Simulation summary

CN adlayer on the Si-terminated MoSi2(112) surface (tetragonal phase) (1.24 nm² cell) was studied in RPBE//rev-vdW-DF2 (remark: not checked against measurements; the surface itself rearranges; at best metastable in rev-vdW-DF2; lies above a mixture of thinner and denser layers in rev-vdW-DF2), where its adlayer energy of formation normalized per adsorbate, 6.5 adsorbates per nm², reference gases CH4, NH3 and H2 equals 3.07 eV.
atomic I adlayer on Si-terminated TaSi2(10-12) (1.53 nm² cell) was studied in RPBE//rev-vdW-DF2 (remark: not checked against measurements), where its average formation energy per adsorbate at a coverage of 0.7 nm⁻², relative to gas-phase I2 equals -1.15 eV, its average formation energy per adsorbate at a coverage of 2.6 nm⁻², relative to gas-phase I2 equals -1.12 eV, its average formation energy per adsorbate at a coverage of 3.9 nm⁻², relative to gas-phase I2 equals -1.06 eV, its average formation energy per adsorbate at a coverage of 5.2 nm⁻², relative to gas-phase I2 equals -1.06 eV and its average formation energy per adsorbate at a coverage of 6.5 nm⁻², relative to gas-phase I2 equals -0.89 eV.
an adlayer of NH2 on Al-terminated θ-CuAl2(001) (1.46 nm² cell) was studied in rev-vdW-DF2 (remark: not checked against measurements; the surface itself rearranges; may be far too high, as forms that rebuild the surface were set aside), where its adlayer formation energy per adsorbate at 13.0/nm², with gaseous NH3 and H2 as reference states equals -0.73 eV.
atomic B adlayer on Pt(111) (1.29 nm² cell) was studied in r2SCAN+rVV10//rev-vdW-DF2 (remark: the surface itself rearranges; lies above a mixture of thinner and denser layers in rev-vdW-DF2), where its adlayer formation energy per adsorbate at 4.7/nm², with gaseous BH3 and H2 as reference states equals -1.93 eV.
atomic Br adlayer on Si-terminated Mo3Si(110) (1.35 nm² cell) was studied in rev-vdW-DF2 (remark: not checked against measurements; at best metastable in rev-vdW-DF2), where its average formation energy per adsorbate at a coverage of 11.8 nm⁻², relative to gas-phase Br2 equals -0.88 eV.
the Ni(111) surface with a cyclopentadienyl adlayer (0.85 nm² cell) was studied in RPBE//rev-vdW-DF2 (remark: not checked against measurements), where its adlayer formation energy per adsorbate at 1.2/nm², with gaseous CH4 and H2 as reference states equals 6.11 eV, its adlayer formation energy per adsorbate at 2.4/nm², with gaseous CH4 and H2 as reference states equals 6.44 eV and its adlayer formation energy per adsorbate at 3.5/nm², with gaseous CH4 and H2 as reference states equals 6.83 eV.
an adlayer of Cp on Si-terminated HfSi(210) (axes b < c < a) (2.14 nm² cell) was studied in rev-vdW-DF2 (remark: not checked against measurements), where its adlayer formation energy per adsorbate at 0.5/nm², with gaseous CH4 and H2 as reference states equals 4.40 eV, its adlayer formation energy per adsorbate at 0.9/nm², with gaseous CH4 and H2 as reference states equals 4.40 eV, its adlayer formation energy per adsorbate at 1.4/nm², with gaseous CH4 and H2 as reference states equals 4.41 eV, its adlayer formation energy per adsorbate at 1.9/nm², with gaseous CH4 and H2 as reference states equals 4.42 eV, its adlayer formation energy per adsorbate at 2.3/nm², with gaseous CH4 and H2 as reference states equals 4.50 eV and its adlayer formation energy per adsorbate at 2.8/nm², with gaseous CH4 and H2 as reference states equals 4.56 eV.
an adlayer of CN on the Si termination of NiSi2(111) (1.15 nm² cell) was studied in r2SCAN+rVV10//rev-vdW-DF2 (remark: not checked against measurements), where its adlayer energy of formation normalized per adsorbate, 0.9 adsorbates per nm², reference gases CH4, NH3 and H2 equals 2.86 eV, its adlayer energy of formation normalized per adsorbate, 3.5 adsorbates per nm², reference gases CH4, NH3 and H2 equals 3.00 eV, its adlayer energy of formation normalized per adsorbate, 5.2 adsorbates per nm², reference gases CH4, NH3 and H2 equals 3.06 eV and its adlayer energy of formation normalized per adsorbate, 7.8 adsorbates per nm², reference gases CH4, NH3 and H2 equals 3.13 eV.
Within r2SCAN+rVV10//rev-vdW-DF2, an adlayer of CoCp on Si-terminated CoSi2(111) (1.49 nm² cell) (remark: not checked against measurements) is found to have an average formation energy per adsorbate at a coverage of 4.7 nm⁻², relative to bulk Co and gas-phase CH4 and H2 of 6.29 eV.
Within RPBE//rev-vdW-DF2, CH3C/δ-Ni2Si(100), Ni-terminated surface (lattice constants c > a > b) (1.05 nm² cell) (remark: not checked against measurements; the surface itself rearranges) is found to have an adlayer formation energy per adsorbate at 7.6/nm², with gaseous CH4 and H2 as reference states of 3.21 eV and an adlayer formation energy per adsorbate at 10.5/nm², with gaseous CH4 and H2 as reference states of 3.71 eV.
Within rev-vdW-DF2, an adlayer of atomic Sc on Sc/Si-terminated ScSi(010) (axes c < a < b) (1.16 nm² cell) (remark: not checked against measurements) is found to have a mean formation energy per adsorbate at 0.9 per nm², against Sc(s) of 1.38 eV and a mean formation energy per adsorbate at 6.9 per nm², against Sc(s) of 0.21 eV.
Within rev-vdW-DF2, an adlayer of atomic Ru on Al-terminated RuAl(100) (1.07 nm² cell) (remark: not checked against measurements; lies above a mixture of thinner and denser layers in rev-vdW-DF2) is found to have a mean formation energy per adsorbate at 3.7 per nm², against Ru(s) of 1.25 eV, a mean formation energy per adsorbate at 5.6 per nm², against Ru(s) of 1.16 eV, a mean formation energy per adsorbate at 7.4 per nm², against Ru(s) of 1.08 eV, a mean formation energy per adsorbate at 9.3 per nm², against Ru(s) of 0.98 eV, a mean formation energy per adsorbate at 14.9 per nm², against Ru(s) of 0.72 eV and a mean formation energy per adsorbate at 18.6 per nm², against Ru(s) of 0.60 eV.
Within optB88-vdW//rev-vdW-DF2, an adlayer of atomic Rh on Rh(211) (1.07 nm² cell) (remark: not checked against measurements; lies above a mixture of thinner and denser layers in rev-vdW-DF2) is found to have a mean formation energy per adsorbate at 3.7 per nm², against Rh(s) of 0.11 eV, a mean formation energy per adsorbate at 7.5 per nm², against Rh(s) of 0.07 eV, a mean formation energy per adsorbate at 9.4 per nm², against Rh(s) of 0.05 eV, a mean formation energy per adsorbate at 13.1 per nm², against Rh(s) of 0.05 eV and a mean formation energy per adsorbate at 15.0 per nm², against Rh(s) of 0.04 eV.
an atomic N adlayer on the Ni/Si-terminated NiSi(010) surface (b < a < c) (1.16 nm² cell) was studied in RPBE//rev-vdW-DF2 (remark: not checked against measurements; the surface itself rearranges; lies above a mixture of thinner and denser layers in rev-vdW-DF2), where its average formation energy per adsorbate at a coverage of 14.7 nm⁻², relative to gas-phase N2 equals 0.17 eV.
an adlayer of SiH3 on W(110) (1.14 nm² cell) was studied in RPBE//rev-vdW-DF2 (remark: at best metastable in rev-vdW-DF2), where its adlayer formation energy per adsorbate at 5.3/nm², with gaseous SiH4 and H2 as reference states equals -1.77 eV, its adlayer formation energy per adsorbate at 6.1/nm², with gaseous SiH4 and H2 as reference states equals -1.54 eV and its adlayer formation energy per adsorbate at 7.0/nm², with gaseous SiH4 and H2 as reference states equals -1.15 eV.
Within RPBE//rev-vdW-DF2, an adlayer of atomic P on Si-terminated IrSi(011) (axes b < a < c) (1.57 nm² cell) (remark: not checked against measurements; lies above a mixture of thinner and denser layers in rev-vdW-DF2) is found to have an adlayer formation energy per adsorbate at 2.5/nm², with gaseous PH3 and H2 as reference states of -0.54 eV and an adlayer formation energy per adsorbate at 12.7/nm², with gaseous PH3 and H2 as reference states of -0.30 eV.
I/CoSi(100) adlayer system with atomic I on the mixed Co/Si termination (1.17 nm² cell) was studied in r2SCAN+rVV10//rev-vdW-DF2 (remark: not checked against measurements; the slab's lower magnetic state isn't used), where its average formation energy per adsorbate at a coverage of 0.9 nm⁻², relative to gas-phase I2 equals -1.74 eV, its average formation energy per adsorbate at a coverage of 1.7 nm⁻², relative to gas-phase I2 equals -1.76 eV, its average formation energy per adsorbate at a coverage of 2.6 nm⁻², relative to gas-phase I2 equals -1.75 eV, its average formation energy per adsorbate at a coverage of 3.4 nm⁻², relative to gas-phase I2 equals -1.76 eV, its average formation energy per adsorbate at a coverage of 4.3 nm⁻², relative to gas-phase I2 equals -1.75 eV and its average formation energy per adsorbate at a coverage of 5.1 nm⁻², relative to gas-phase I2 equals -1.76 eV.
Within RPBE//rev-vdW-DF2, atomic C adlayer on Ru(10-15) (1.35 nm² cell) (remark: the surface itself rearranges; lies above a mixture of thinner and denser layers in rev-vdW-DF2) is found to have an adlayer formation energy per adsorbate at 11.8/nm², with gaseous CH4 and H2 as reference states of 1.87 eV.
Within rev-vdW-DF2, a C5H5 adsorbate layer on RhAl(110) terminated by both Al and Rh (1.01 nm² cell) (remark: not checked against measurements) is found to have an adlayer formation energy per adsorbate at 1.0/nm², with gaseous CH4 and H2 as reference states of 4.88 eV, an adlayer formation energy per adsorbate at 2.0/nm², with gaseous CH4 and H2 as reference states of 4.86 eV, an adlayer formation energy per adsorbate at 3.0/nm², with gaseous CH4 and H2 as reference states of 5.01 eV and an adlayer formation energy per adsorbate at 4.0/nm², with gaseous CH4 and H2 as reference states of 5.21 eV.
an adlayer of TiCp on Si-terminated TiSi(210) (axes b < c < a) (0.97 nm² cell) was studied in optB88-vdW//rev-vdW-DF2 (remark: not checked against measurements; the program warned about an electronic state), where its average formation energy per adsorbate at a coverage of 3.1 nm⁻², relative to bulk Ti and gas-phase CH4 and H2 equals 4.13 eV.
Within r2SCAN+rVV10//rev-vdW-DF2, an adlayer of OH on the Al termination of Al3Ta(110) (1.4 nm² cell) (remark: not checked against measurements; the surface itself rearranges; may be far too high, as forms that rebuild the surface were set aside) is found to have an adlayer formation energy per adsorbate at 12.9/nm², with gaseous H2O and H2 as reference states of -1.54 eV.
Within r2SCAN+rVV10//rev-vdW-DF2, NH2 overlayer on Ir(211) (1.09 nm² cell) (remark: the surface itself rearranges; at best metastable in rev-vdW-DF2) is found to have an adlayer formation energy per adsorbate at 17.4/nm², with gaseous NH3 and H2 as reference states of 0.33 eV.
γ-TiAl(110) (Al termination) with a N(CH3)2 adlayer (1.37 nm² cell) was studied in RPBE//rev-vdW-DF2 (remark: not checked against measurements), where its adlayer energy of formation normalized per adsorbate, 5.1 adsorbates per nm², reference gases CH4, NH3 and H2 equals 2.52 eV and its adlayer energy of formation normalized per adsorbate, 5.8 adsorbates per nm², reference gases CH4, NH3 and H2 equals 2.79 eV.
Within optB88-vdW//rev-vdW-DF2, an adlayer of TiCp on Si/Ti-terminated C54-TiSi2(131) (axes a < b < c) (1.11 nm² cell) (remark: not checked against measurements) is found to have an average formation energy per adsorbate at a coverage of 0.9 nm⁻², relative to bulk Ti and gas-phase CH4 and H2 of 3.39 eV, an average formation energy per adsorbate at a coverage of 1.8 nm⁻², relative to bulk Ti and gas-phase CH4 and H2 of 3.35 eV, an average formation energy per adsorbate at a coverage of 2.7 nm⁻², relative to bulk Ti and gas-phase CH4 and H2 of 3.32 eV, an average formation energy per adsorbate at a coverage of 3.6 nm⁻², relative to bulk Ti and gas-phase CH4 and H2 of 3.57 eV and an average formation energy per adsorbate at a coverage of 4.5 nm⁻², relative to bulk Ti and gas-phase CH4 and H2 of 4.03 eV.
the Mo(111) surface with a cyclopentadienyl adlayer (1.55 nm² cell) was studied in r2SCAN+rVV10//rev-vdW-DF2 (remark: not checked against measurements; at best metastable in rev-vdW-DF2; a forced packing, past saturation), where its adlayer formation energy per adsorbate at 5.8/nm², with gaseous CH4 and H2 as reference states equals 5.87 eV.
Within RPBE//rev-vdW-DF2, F-adatom-covered β-Mo2N(001) (Mo/N-terminated) (1.08 nm² cell) (remark: not checked against measurements; lies above a mixture of thinner and denser layers in rev-vdW-DF2) is found to have an average formation energy per adsorbate at a coverage of 7.4 nm⁻², relative to gas-phase F2 of -3.66 eV.
C2H5 adlayer on the Al/Sc-terminated Al3Sc(111) surface (1.16 nm² cell) was studied in RPBE//rev-vdW-DF2 (remark: not checked against measurements; at best metastable in rev-vdW-DF2; a forced packing, past saturation), where its adlayer formation energy per adsorbate at 12.1/nm², with gaseous CH4 and H2 as reference states equals 4.06 eV.
an adlayer of atomic Si on Si-terminated NbSi2(10-12) (1.53 nm² cell) was studied in RPBE//rev-vdW-DF2 (remark: not checked against measurements; the surface itself rearranges), where its adlayer formation energy per adsorbate at 2.0/nm², with gaseous SiH4 and H2 as reference states equals -0.22 eV, its adlayer formation energy per adsorbate at 3.9/nm², with gaseous SiH4 and H2 as reference states equals -0.17 eV and its adlayer formation energy per adsorbate at 5.9/nm², with gaseous SiH4 and H2 as reference states equals -0.17 eV.
Within optB88-vdW//rev-vdW-DF2, an adlayer of SiH on the Si termination of Mo5Si3(110) (1.01 nm² cell) (remark: not checked against measurements) is found to have an adlayer formation energy per adsorbate at 1.0/nm², with gaseous SiH4 and H2 as reference states of -0.45 eV, an adlayer formation energy per adsorbate at 6.0/nm², with gaseous SiH4 and H2 as reference states of -0.43 eV, an adlayer formation energy per adsorbate at 8.0/nm², with gaseous SiH4 and H2 as reference states of -0.35 eV, an adlayer formation energy per adsorbate at 9.9/nm², with gaseous SiH4 and H2 as reference states of -0.25 eV, an adlayer formation energy per adsorbate at 10.9/nm², with gaseous SiH4 and H2 as reference states of -0.22 eV and an adlayer formation energy per adsorbate at 11.9/nm², with gaseous SiH4 and H2 as reference states of -0.13 eV.
CH2CHCH2 adlayer on the Al/Co-terminated CoAl(110) surface (0.91 nm² cell) was studied in rev-vdW-DF2 (remark: not checked against measurements), where its adlayer formation energy per adsorbate at 1.1/nm², with gaseous CH4 and H2 as reference states equals 1.96 eV, its adlayer formation energy per adsorbate at 2.2/nm², with gaseous CH4 and H2 as reference states equals 1.95 eV, its adlayer formation energy per adsorbate at 3.3/nm², with gaseous CH4 and H2 as reference states equals 2.01 eV, its adlayer formation energy per adsorbate at 4.4/nm², with gaseous CH4 and H2 as reference states equals 2.05 eV and its adlayer formation energy per adsorbate at 6.6/nm², with gaseous CH4 and H2 as reference states equals 3.02 eV.
an adlayer of atomic N on Al-terminated D023-ZrAl3(110) (1.47 nm² cell) was studied in optB88-vdW//rev-vdW-DF2 (remark: not checked against measurements), where its average formation energy per adsorbate at a coverage of 0.7 nm⁻², relative to gas-phase N2 equals -1.51 eV and its average formation energy per adsorbate at a coverage of 2.0 nm⁻², relative to gas-phase N2 equals -1.45 eV.
Within r2SCAN+rVV10//rev-vdW-DF2, an atomic I overlayer on Si-terminated PtSi(011), with axes b < a < c (1.58 nm² cell) (remark: not checked against measurements; at best metastable in rev-vdW-DF2; lies above a mixture of thinner and denser layers in rev-vdW-DF2) is found to have an average formation energy per adsorbate at a coverage of 8.2 nm⁻², relative to gas-phase I2 of -1.15 eV.